When the gas-phase dissociative ionization e⁻ + SnCl3(OPh) → SnCl3 + OPh⁺ + 2 e⁻ is calculated with r2SCAN-D4//ωB97X-D3(BJ) (remark: not checked against measurements), the thermochemical threshold E_th(0 K) is 10.86 eV. We ran CCSD(T)//ωB97X-D3(BJ) on the gas-phase dissociation CF3CN → CF3 + CN (parent molecule: trifluoroacetonitrile) (remark: not checked against measurements) and found that its BDE(0 K) is 4.81 eV. We ran HSE06-D3(BJ)//r2SCAN+rVV10 on the reaction Ti* + SiCl4(g) → [1 Si in Ti's place]* + TiCl4(g) at a top Ti atom (originally bonded to 5 O) on clean rutile TiO₂(110) surface (1.15 nm² surface cell) (remark: not checked against measurements; sensitive to the slab's thickness) and found that its ΔE of the conversion reaction is 0.10 eV. We ran transition-state theory on r2SCAN+rVV10 on one HF molecule in SiO₂ in non-crystalline form (one amorphous cell, at its Si7O7 ring bottleneck, nearest atom 2.22 Å from the center in the gas-free matrix, minimum penetrant–matrix distance H–O 1.51 Å) (remark: not checked against measurements; a learned potential made the glass; may hold only below about 10^4 Pa; one of the path's saddles is unconfirmed, so the barrier may be too low; uncertain by an order of magnitude or more; a real film may be far more permeable) and found that its log10(P in mol/m/s/Pa) for the given cell, dilute-gas regime, 25 °C is -16.8.